1. rutile-type O2Si: PBEsol lowest zone-center optical phonon frequency (negative if imaginary) 215.9 cm⁻¹, average electronic part of the relative permittivity 3.485, n∞ (orientational average) 1.867, birefringence (ne − no) 0.047 [measured: refractive index = 1.8 (stishovite), size of the birefringence = 0.027 (stishovite, at 589 nm); O2Si (α-quartz, P3121): electronic permittivity = 2.4]